Simulation summary

ordered Sn0.25Si0.625Ge0.125 [Pm, no. 6] by PET-OMAD-S (machine-learned potential) → compression modulus 67 GPa